Calculated properties

D019 Fe3Sn (P63/mmc), -2.4% biaxial strain in the (0001) plane | r2SCAN meta-GGA | frequency of the lowest Γ-point optical mode (negative values denote imaginary frequencies) 102.1 cm⁻¹
trigonal ZrPb₂S₅Se (P3m1) | rVV10 | frequency of the lowest Γ-point optical mode (negative values denote imaginary frequencies) 16.06 cm⁻¹
Mn6ZnGaSn4 (P6/mmm) | DFT (PBEsol) | frequency of the lowest Γ-point optical mode (negative values denote imaginary frequencies) 66.00 cm⁻¹
hexagonal BaMgPH (P6₃mc), biaxial ε∥ = -2%, (0001) plane | r2SCAN meta-GGA | frequency of the lowest Γ-point optical mode (negative values denote imaginary frequencies) 68.10 cm⁻¹ | relative permittivity εr (electronic contribution, averaged over directions) 6.128 | isotropically averaged refractive index n(λ → ∞) 2.475
tetragonal MgZr₃N₄ (I4/mmm) | DFT (PBEsol) | frequency of the lowest Γ-point optical mode (negative values denote imaginary frequencies) 198.1 cm⁻¹ | phonon resistivity ρph perpendicular to c at room temperature 14.75 μΩ cm | c-axis ρe-ph at room temperature 29.56 μΩ cm | λ 0.510 | conduction-electron mean free path at room temperature 7.377 nm
trigonal Na₃In₂GaO₆ (P3̄1m), uniaxial [0001] strain of -1% | r2SCAN meta-GGA | frequency of the lowest Γ-point optical mode (negative values denote imaginary frequencies) 90.76 cm⁻¹ | relative permittivity εr (electronic contribution, averaged over directions) 3.469 | isotropically averaged refractive index n(λ → ∞) 1.862 | Δn (ne − no) -0.200
TiVC (Cmmm) | PET-MAD-S 1.6 (machine-learned potential) | frequency of the lowest Γ-point optical mode (negative values denote imaginary frequencies) -126.3 cm⁻¹
Ca6Si2O (Fm-3m) | DFT (PBEsol) | frequency of the lowest Γ-point optical mode (negative values denote imaginary frequencies) -69.18 cm⁻¹
monoclinic K₂CdBr₂Cl₂ (C2/m), biaxial ε∥ = -0.75%, (001) plane | DFT (PBEsol) | frequency of the lowest Γ-point optical mode (negative values denote imaginary frequencies) 51.22 cm⁻¹
trigonal Mo₂TaW₂N₅ (P3m1) | DFT (PBEsol) | frequency of the lowest Γ-point optical mode (negative values denote imaginary frequencies) 63.07 cm⁻¹ | phonon resistivity ρph perpendicular to c at room temperature 35.58 μΩ cm | c-axis ρe-ph at room temperature 49.64 μΩ cm | λ 1.193 | conduction-electron mean free path at room temperature 2.387 nm
monoclinic BaSrZnTeO₆ (Cm) | DFT (PBEsol) | frequency of the lowest Γ-point optical mode (negative values denote imaginary frequencies) 26.11 cm⁻¹ | relative permittivity εr (electronic contribution, averaged over directions) 4.716 | isotropically averaged refractive index n(λ → ∞) 2.172
tetragonal Y₄LiZn (P4/mmm) | HSE06 hybrid DFT | frequency of the lowest Γ-point optical mode (negative values denote imaginary frequencies) 65.91 cm⁻¹
orthorhombic TiRhPt (Imm2) | DFT (PBEsol) | frequency of the lowest Γ-point optical mode (negative values denote imaginary frequencies) 67.60 cm⁻¹
trigonal Eu₃Bi₂ (P3̄m1) | DFT (PBEsol) | frequency of the lowest Γ-point optical mode (negative values denote imaginary frequencies) 48.63 cm⁻¹
monoclinic InGaAlVAs₄ (Pm) | DFT (PBEsol) | frequency of the lowest Γ-point optical mode (negative values denote imaginary frequencies) 38.91 cm⁻¹
orthorhombic La₂Pt₄ZnAg₃ (C222), +2% (100) biaxial strain, out-of-plane dimension fixed | DFT (PBEsol) | frequency of the lowest Γ-point optical mode (negative values denote imaginary frequencies) 38.17 cm⁻¹